Crystal, Symmetry, Functional, Electronic DOS in a window of about ±0.4 eV centered on the Fermi energy [states/eV per atom]
MgZr₉In₂, No. 123, SOGGA11, 0.984